TiPd2 [I4/mmm] was studied in r2SCAN, where its net magnetic moment μ equals 0.00 μB per atom.

cubic potassium tantalum oxide was studied in r2SCAN, where its net magnetic moment μ equals 0.00 μB per atom.

Within r2SCAN, AlH3 [Fd-3m] is found to have a net magnetic moment μ of 0.00 μB per atom.

Within r2SCAN, TiMo₂AlC₂ MAX phase is found to have a net magnetic moment μ of 0.00 μB per atom.

Tl₂BeSiO₄ [#146] was studied in r2SCAN, where its net magnetic moment μ equals 0.00 μB per atom.

Within r2SCAN+rVV10, Tl₂YCuCl₆ [#146] is found to have a net magnetic moment μ of 0.00 μB per atom.

Within r2SCAN+rVV10, GdHBr [R-3m] is found to have a net magnetic moment μ of 0.00 μB per atom.

Within r2SCAN+rVV10, triclinic rubidium niobate is found to have a net magnetic moment μ of 0.00 μB per atom.

GdNbB₄ [#191] was studied in r2SCAN, where its net magnetic moment μ equals 1.17 μB per atom.

Ga2MoO6 [P-31m] was studied in r2SCAN+rVV10, where its net magnetic moment μ equals 0.00 μB per atom.

Within r2SCAN, Sc2In2Zr3N4 [R-3m] is found to have a net magnetic moment μ of 0.00 μB per atom.

Be₉H₄O₇ [#119] was studied in r2SCAN+rVV10, where its net magnetic moment μ equals 0.00 μB per atom.